Computed values

Q: What does PBEsol give for neutral antisite gallium on the indium sublattice (GaIn) (site 3 of 3) in Ga<sub>2</sub>In<sub>3</sub>Sc<sub>3</sub>N<sub>8</sub> (Cm) (48-atom cell, from the pure elements)?
A: The formation energy is -0.7 eV.

Task: estimate the r2SCAN result for a neutral vacant aluminum site (VAl) in Al<sub>2</sub>Cu<sub>3</sub>Au (C2/c) (48-atom cell, from the pure elements).
Answer: formation energy 1.5 eV